Computed values

Calculations on the aqueous cleavage of the Si-O bond of Si(OH)3-OSi(CH3)3 (a cluster model of a silylated oxide or low-k film) by H3PO4 (3 further explicit waters, etchant at 1 mol/L, associative path) with ωB97M-V/C-PCM//B3LYP-D4 (remark: this method missed its lab check) yield a Gibbs free energy of activation ΔG‡ at 25 °C for the greatest climb from the reactants or any previously reached minimum of 80.9 kJ mol⁻¹ and a log10 of the Eyring rate constant per bond (s⁻¹) at 25 °C and 1 M etchant of -1.4.
Calculations on the recoil ejection of MoF from the surface of initially clean Mo(110) with 3.6 F atoms added per nm² (kick along the outward normal to the group MoF as a whole with ligands that it shared with its neighbours, which has 10 Mo-Mo and 2 F-Mo bonds to the surface and whose Mo lies 1.43 Å below the highest atom, 0.84 nm² cell at 0 K) with r²SCAN (remark: this method missed its lab check on differences between elements' cohesive energies) yield an energy required to fully detach neutral MoF without re-optimisation of either fragment of 8.88 eV.
Calculations on O-site F (F_{O}) in zircon-type hafnium(IV) silicate (total magnetic moment 1 μB for q = 0 and 0 μB for q = -1) with HISS + one-dimensional multiphonon theory with HSE06 coupling (remark: one charge is never the lowest (negative U); near or past the s-wave limit, so it only shows fast capture; such values missed their lab check badly, and real capture can be far faster) yield an electron trapping cross-section at 300 K, direct multiphonon mechanism, trap charge 0 before capture of 3e-15 cm².
With r2SCAN+rVV10, we obtain for a zinc adatom on copper (100) (remark: this method missed its lab check on metal adatoms) an adatom binding energy relative to the free atom (negative = bound) of -1.720 eV.
Calculations on the aqueous oxidation of the Si-Ge bond of SiH2(GeH3)-GeH3 (a cluster model of SiGe) by HO2⁻ (1 further explicit water, etchant at 1 mol/L, multistep oxidation) with r2SCAN-D4/SMD//B3LYP-D4 (remark: this method missed its lab check; the change with temperature is unreliable; with so few waters the barrier may be far off; ωB97M-V's barriers for Ge and SiGe are far above those from measured etch rates) yield a log10 of the Eyring rate constant per bond (s⁻¹) at 80 °C and 1 M etchant of 7.0.
Calculations on Al-site C (C_{Al}) in cubic InAl3As4 [P-43m] (alloy with an ordered atomic arrangement) with r2SCAN with HSE06 band edges (remark: this method missed its lab check on levels) yield a zero-phonon line for hole capture in charge state 0 of 1.24 eV, a lattice relaxation energy for hole capture by the 0 charge state of 0.15 eV, a mean phonon energy ħω for hole capture at q = 0 of 31 meV, a lower bound on the Huang–Rhys factor S for hole capture in charge state 0 of 4.9, a ΔE_b (classical, nonradiative hole capture, q = 0) of 1.95 eV and a PL FWHM (300 K, hole capture, initial charge 0) of 0.22 eV.
Calculations on the reaction N2H4 → NHNH2* + H* (dissociative adsorption) on bare amorphous InGaZnO4 (1.16 nm² cell) with RPBE//r2SCAN+rVV10 (remark: r2SCAN+rVV10 missed its lab check on barriers; a lower path may exist; one patch of a glass that a learned potential made) yield a reaction barrier with respect to the adsorbed initial state of 1.13 eV, a transition state energy E_TS referenced to the non-interacting reactants of -0.13 eV and an E_a (reverse) of 0.30 eV.
With G0W0@ωB97X-D3(BJ)//ωB97X-D3(BJ), we obtain for gaseous NiCl2(AsH3) (name: (arsine)dichloronickel) (remark: not checked against measurements) a binding energy of the occupied level numbered 25 from the HOMO, degenerate sets counted once of 22.4 eV and a binding energy of the occupied level numbered 26 from the HOMO, degenerate sets counted once of 24.0 eV.
With HSE06, we obtain for Ca on Al's site next to Mg on Al's site in wurtzite AlN [P63mc] (charge +1, spin 3/2, about Cs symmetry, nucleus: Mg with 4 N at 1.98 to 2.11 Å, part of the defect, 2.11 Å from the atom with the most spin) (remark: a state with opposed spins is lower; the ground state is unsure; the isotropic part lacks core polarization) a ²⁵Mg isotropic hyperfine coupling constant of 1.61 MHz and an anisotropic ²⁵Mg hyperfine coupling constant b (A∥ = a + 2b) of -0.29 MHz.
With LAK on r2SCAN geometries, we obtain for an H atom (of a hydroxyl; nearest O at 0.976 and 2.27 Å; its O has Zn at 2.01 Å (which has 4 O), Zn at 2.14 Å (4 O), In at 2.49 Å (6 O)) at interstitial H (charge +1; as a hydroxyl; nearest metals Zn at 2.4 Å, Zn at 2.4 Å, Zn at 2.6 Å, Zn at 2.6 Å and In at 2.7 Å) in In-Zn-O in the amorphous phase (In:Zn at. ratio 1:5) (remark: such values missed their lab check, which had only other elements; a learned potential made the glass) a C_Q(²H) of 0.271 MHz and an asymmetry parameter of the nuclear quadrupole interaction of 0.02.
With HSE06, we obtain for the vacancy–S complex (V_{Si}–S_{O}) in alpha-quartz silicon(IV) oxide [P3_221] (lowest-energy configuration for each charge state) (remark: not checked against measurements) a variation in defect formation energy with Fermi level at the top of the valence band, charge state +2, isotropic volume change of -1.5% of -31 meV, a variation in defect formation energy with Fermi level at the top of the valence band, charge state +2, isotropic volume change of +1.5% of 48 meV, a formation energy at -2% (001) biaxial strain relative to the unstrained crystal, charge state +2, Fermi level at the valence band maximum of -56 meV, a formation energy at +2% (001) biaxial strain relative to the unstrained crystal, charge state +2, Fermi level at the valence band maximum of 164 meV, a formation enthalpy change of the defect in charge state +2 with uniaxial loading along [100] to -1% strain, preferred orientation, Fermi energy at the valence-band edge of -59 meV and a formation enthalpy change of the defect in charge state +2 with uniaxial loading along [100] to +1% strain, preferred orientation, Fermi energy at the valence-band edge of 20 meV.
Calculations on O-site F (F_{O}) in cubic yttrium sesquioxide (total magnetization (μB): 1 for q = 0, 0 for q = -1, metastable minimum for q = -1) with r²SCAN (remark: one charge would lose its carrier to a band) yield a mass-weighted displacement ΔQ between charge states 0 and -1 of 1.97 amu^½ Å and a largest atomic displacement between the 0 and -1 charge states of 0.12 Å.
Calculations on Si3Ge (P-4m2) with C on 1.56% of the Ge sites (1.9×10²⁰ cm⁻³) (ordered alloy, periodic array of neutral dopants, at the undoped r2SCAN lattice, no spin-orbit coupling) with r²SCAN (remark: not checked against measurements) yield a number of free charge carriers in the host bands per impurity atom of 0.00.
With TASK, we obtain for N-on-O substitutional defect near the amorphous HfO2/amorphous In3GaZn2O8 heterointerface (2.6 Å into the a-In3GaZn2O8 from interface 1) (remark: one site in one model; shallow levels aren't counted; includes a wider rearrangement of the stack; a more oxidized form may be more stable; its depth differs with its charge) a stable charge state at the VBM of amorphous In3GaZn2O8 of 5 e and a stable defect charge for the Fermi level at the bottom of the conduction band of amorphous In3GaZn2O8 of -1 e.
Calculations on an Y atom inserted into amorphous SiBCN containing 8% H (charge state +1, averaged over cells) with PBEsol on r2SCAN geometries (remark: not checked against measurements; the glass is a bond-switching model; the guest binds to a flaw of the glass in some cells; may be too low, as a lower state was found; a lower path may be missing) yield a barrier to diffuse 10 Å from its lowest-energy site of 3.82 eV.
Calculations on interstitial H near the SiO2/GaN interfaces on both polar faces (interface 1: Ga-face GaN(0001)/SiO2, 1.2 Å into GaN, coordination: 1 N (q = +1), 1 Ga (q = -1)) with HSE06 (remark: one site in one model) yield a net spin polarization N↑ − N↓ in charge state +1 of 0.00 μ_B, a d(H–N), shortest bond of the H atom, q = +1 of 1.007 Å and a net atomic charge on the H atom from IAO population analysis, charge state +1 of 0.26 e.
Calculations on the reaction Ge-Ge + H2O → Ge-OH + H-Ge of one molecule with one Ge-Ge bond in GeSe in the amorphous state (at one 2.47 Å bond picked as typical, with the attacked Ge bonded to 2 Se and 2 Ge, and the leaving Ge to 2 Se and 2 Ge at angles of 91°, 102° and 151° to the bond, before the molecule comes) with r2SCAN+rVV10 (remark: a learned potential made the glass) yield a net Bader charge of the germanium atom under attack of 0.53 e and a Bader charge on the leaving Ge atom of 0.52 e.
With r²SCAN, we obtain for one additional Ar atom incorporated in an amorphous TaN matrix (lowest-energy site, averaged over cells) (remark: a most stable site has a host atom moved to another place, and a lower one may have been missed; a learned potential made the glass) a nearest-neighbour distance of Ar of 2.59 Å and a CN of Ar of 13.3.
Calculations on B on Si's site next to Mg on Si's site in 4H-SiC [P63mc] (in its lowest form at each charge) with DD-r2SCAN (remark: the spin is unsure; not checked against measurements) yield an acceptor level (−/0) above E_v of 0.80 eV, a pressure derivative of the (0/-1) level position above the valence-band maximum of 1 meV/GPa and a pressure coefficient of the (0/-1) transition level relative to the conduction band, as depth below the CBM of 2 meV/GPa.
Calculations on a surface In atom (bonded to 3 P, and to N of the adsorbate; 0.3 Å below the adsorbate-free surface's top heavy atom) beside intact adsorbed SiMe3(NHSiMe3) on bare InP(110) (coverage 0.68 per nm²) with HSE06 ΔSCF on r2SCAN+rVV10 geometries (remark: its lab check passed, but had no case like this; its calibration, in a metal, may not carry over) yield a binding energy E_b of the indium 3d5/2 level with respect to the vacuum level of the surface without adsorbates (calibrated to one measured line) of 449.34 eV.
Calculations on the band of the bend of OH bonded to two Al (mixed with the Al-O stretch of O bonded to two Al and Zn; the 3rd highest in wavenumber of 4 such; 4 modes per cell) at the reacting site after the step O-SiMe3* + ZnEt2 → O-ZnEt* + SiMe3Et (earlier: SiMe3(NMe2) binds at O-H and loses NMe2 as HNMe2) on surface-hydroxylated α-Al2O3(0001) with bridge-bonded OH at an areal density of 15.3 nm⁻² (1.4 nm² surface cell) with PBEsol (remark: such values missed their lab check in r2SCAN+rVV10; another conformer than in r2SCAN+rVV10; the product may have lower forms; less sure, as it couples to atoms that were held) yield an intensity-weighted average harmonic wavenumber of 779 cm^-1.
Calculations on the reaction Si-O + NH3 → Si-NH2 + H-O of one molecule with one Si-O bond in amorphous SiOₓ with x = 1.5 (modelled as Si44O66) (at one 1.61 Å bond picked as typical, with the attacked Si bonded to 4 O, and the leaving O to 2 Si at an angle of 165° to the bond) with PBE0-D3(BJ) on r2SCAN+rVV10 geometries (remark: not checked against measurements; the glass is a bond-switching model; other bonds change too) yield an energy of the molecular precursor state relative to the gas-phase molecule plus the empty glass of -0.57 eV.
Calculations on an O atom (neighbours In at 2.10 Å (which has 5 O), In at 2.20 Å (5 O), In at 2.24 Å (5 O), In at 2.36 Å (6 O)) in amorphous In-Ga oxide (In:Ga = 3:1) (defect-free, quenched sample 7, 1 eV broadening, energy scale calibrated to ZnO's measured peak) with r2SCAN with half a core hole (remark: such values missed their lab check; a learned potential made the glass) yield an E_onset (O K-edge, σ = 0.25 Mb) of 531.38 eV, a center of gravity of the O K-edge absorption from 528 to 548 eV of 538.09 eV, a position of the 1st of 2 absorption peaks at the O K edge of 533.5 eV and an O K-edge absorption peak energy (2nd of 2 peaks) of 539.2 eV.
Calculations on a Sn atom (bonded to 4 N, and to N of the surface) of intact adsorbed Sn(NMe2)4 on clean, distorted cubic TaN(100) surface (coverage 0.65 × 10¹⁴ cm⁻²) with PBEsol ΔSCF on r2SCAN+rVV10 geometries (remark: its lab check passed, but had no case like this; the thin slab distorts; the surface is metastable, as it has a lower form; the slab is probably too thin, so it may be 0.4 eV off; its calibration, in a metal, may not carry over; at best metastable, as a reacted form is lower) yield a Sn 3d5/2 BE (vs. E_F, one-point calibration to experiment) of 486.44 eV.